Crystal, Case, Theory, Remark, Result
transition state in the aqueous cleavage of the Ge-H bond of Ge(GeH3)2(SiH3)-H (a cluster model of SiGe) by HF2⁻, "3 further explicit waters, etchant at 1 mol/L, direct path with no adduct; at this point: Ge-F forms, Ge-H breaks and H transfer", B3LYP-D4/C-PCM, -, Ge-H distance (bond to the leaving group) 1.938 Å; magnitude of the imaginary frequency 342 cm-1; Ge-F distance (forming bond) 2.015 Å; angle between the forming bond and the bond to the leaving group 176 degrees
amorphous InGaZnO4 generated with a cooling rate of 3 K/ps, "O atom (bonded to 1 In, 1 Ga and 2 Zn; 3.47 Å from the defect) at interstitial H (charge -1; as a hydroxyl; nearest metals Ga at 2.4 Å, Ga at 2.5 Å, Zn at 2.5 Å, Ga at 2.8 Å and In at 2.8 Å)", HSE06 on r²SCAN geometries, "such values missed their lab check; a learned potential made the glass; the structure isn't a minimum in HSE06; metals trap two of the electrons, and in HSE06 such forms are almost never as stable as charge +1; includes a lasting rearrangement of the glass", quadrupole coupling C_Q of ¹⁷O 3.31 MHz
quartz-type GeO2, "oxygen divacancy, charge +1, spin 1/2, about C1 symmetry, nucleus: O with 2 Ge at 1.73 to 1.76 Å, 3.88 Å from the atom with the most spin", HSE06, this charge is never the stable one, net p spin on the atom (in its PAW sphere) 0.035 electrons
a-Al2O3/a-InGa3Zn2O8 interface with a nearby oxygen vacancy, "2.3 Å into the amorphous InGa3Zn2O8 from interface 2, total charge +1, reaction: H in the O vacancy → the vacancy + H on a nearby anion", r²SCAN + harmonic transition-state theory, one path at one site in one model; the products have a lower arrangement; only H's modes are counted; no tunnelling; not checked against measurements, "kinetic isotope effect on the reverse rate, hydrogen over deuterium (at 125 °C) 5.9; kinetic isotope effect on the reverse rate, hydrogen over deuterium (at 400 °C) 2.9"
SiH2Cl2 adsorbed on amorphous Si3N4 with 4.3 NH2 and 4.3 NH per nm², "coverage 0.86 per nm², intact", r²SCAN+rVV10, "one small patch, and a learned potential made the glass; the surface is metastable, as it has a lower form", net Bader charge on the adsorbate -0.05 e; vacuum level shift on adsorption 1.11 eV
surface reaction AlI4* → AlI3* + I* on the Al-terminated γ-TiAl(110) surface, -, harmonic transition-state theory on r²SCAN+rVV10//rev-vdW-DF2, the same calculation in rev-vdW-DF2 missed its lab check on barriers; the slab's lower magnetic state isn't used; a reactant or product has no intact minimum, log10 of the forward rate constant in s⁻¹ (200 °C) 11.7; log10 of the forward rate constant in s⁻¹ (300 °C) 11.8; log10 of the forward rate constant in s⁻¹ (400 °C) 11.8
gaseous AgH, name: silver monohydride, ωB97M-V without VV10//ωB97X-D3(BJ), not checked against measurements, mean static electronic polarizability 5.29 Å³
"CF adsorbed on Si(100)-(2×1), with one Cl on each dimer atom", "coverage 0.85 per nm², intact", r²SCAN+rVV10, "the gap nearly closes, so it's sensitive to the cell and method; at best metastable, as a reacted form is lower in r2SCAN+rVV10", net Bader charge on the adsorbate -1.06 e; vacuum level shift on adsorption 0.09 eV; magnitude of the adsorbate's Hirshfeld spin moment 0.66 μB
dried amorphous SiO2 surface exposing strained Si sites (free OH density 1.4 nm⁻²), "full inhibitor layer of aniline (bound by aniline → C6H6N* + H*, opening a bond of the surface), 1.45 nm² cell, 1.4 molecules per nm²", ωB97M-V//r²SCAN+rVV10, r2SCAN+rVV10 missed its lab check on layers' densities and losses; one more molecule would fit; one patch of a glass that a learned potential made; sensitive to the site; the layer with a gap isn't in its best packing; the slab has a lower form, reaction energy of putting back the most weakly held molecule -3.00 eV
"a-SiBCN (8 at.% H, Si28B24N54C8H10 supercell)", "reaction Si-C + H2O → Si-OH + H-C of one molecule with one Si-C bond, at one 1.82 Å bond picked for a low transition state, with the attacked Si bonded to 3 N and 1 C, and the leaving C to 1 B and 2 Si at angles of 106° and 133° to the bond", r²SCAN+rVV10, the glass is a bond-switching model; other bonds change too; this glass's gap and easiest reactions may be those of defects; the attacked bond doesn't fully break; counted from a lower form of the glass, zero-point correction to the transition-state energy (relative to the free gas and the empty glass) -0.05 eV; zero-point correction to the reaction energy (from the free gas and the empty glass) 0.08 eV
"Sn substituting for Ga, with H added, near the a-SiO2/a-InGaZnO4 interface", 0.2 Å into the amorphous InGaZnO4 from interface 1, r2SCAN, one site in one model; one charge is only metastable; the glass itself may hold the carrier; the same calculation in HSE06 missed its lab check, transition level above valence band of amorphous InGaZnO4 (+2/0) 2.30 eV
Al adatom on free-standing monolayer 2H-WSe2, -, r²SCAN+rVV10 + SOC, such values missed their lab check, transition level above valence band (+1/0) 0.99 eV; transition level below conduction band (+1/0) 0.42 eV; transition level relative to the vacuum level (+1/0) -4.10 eV; transition level above valence band (0/-1) 1.70 eV; transition level below conduction band (0/-1) -0.29 eV; transition level relative to the vacuum level (0/-1) -3.39 eV